DFT results

HSE06 gives SnGeO$_4$ (No. 65) (+1.5% biaxial strain in the (001) plane) a computed smallest direct gap of 2.753 eV.

HSE06+D3 predicts that Bi2Se2IBr (Pm) (+2.4% uniaxial strain along [001], other dimensions held) (remark: without LO-TO splitting) has a highest zone-center phonon frequency of 182 cm-1.

rVV10 predicts that Zr$_2$SnSe$_3$Te$_3$ (No. 156) (on the lattice of Zr2TiSe3Te3) has a lowest optical phonon at the zone centre (negative if imaginary) of 16.19 cm⁻¹.

PET-OMAD-S (machine-learned potential) predicts that La$_2$TaNbSe$_8$ (No. 5) has a lowest optical phonon at the zone centre (negative if imaginary) of 28.85 cm⁻¹.